| Crystal | Symmetry | Case | Functional | Remark | Ballistic conductance per width (Fermi level shifted by -0.2 eV) [G₀/nm] | Ballistic conductance per width (Fermi level shifted by -0.1 eV) [G₀/nm] | Ballistic conductance per width (Fermi level shifted by +0.1 eV) [G₀/nm] | Ballistic conductance per width (Fermi level shifted by +0.2 eV) [G₀/nm] |
|---|---|---|---|---|---|---|---|---|
| cubic Pt | No. 225 | freestanding 0.68-nm-thick (111)-oriented thin film, 3 monolayers, 300 K, transport along [10$\bar{1}$] | PBEsol + non-self-consistent spin-orbit coupling | not checked against measurements | 14.7 | 14.4 | 13.7 | 14.2 |
| cubic intermetallic RuAl | No. 221 | freestanding 1.12-nm-thick (111)-oriented thin film, thickness 13 atomic layers, two Al-terminated surfaces, plus an ordered top-side Cl adlayer, areal density 6.5 at./nm², T = 300 K, I ∥ [10$\bar{1}$] | RPBE on rescaled r2SCAN geometries | not checked against measurements | 12.2 | 11.5 | 9.57 | 8.65 |
| cubic Cu | No. 225 | freestanding 1.39-nm-thick (110)-oriented thin film, 11 monolayers, 300 K, transport along [001] | r2SCAN meta-GGA | not checked against measurements | 17.4 | 17.4 | 17.4 | 18.0 |
| cubic Ag | No. 225 | freestanding 0.47-nm-thick (111)-oriented thin film, 2 monolayers, 300 K, transport along [1$\bar{2}$1] | PBEsol + non-self-consistent spin-orbit coupling on rescaled r2SCAN geometries | not checked against measurements | 5.43 | 5.64 | 5.80 | 5.68 |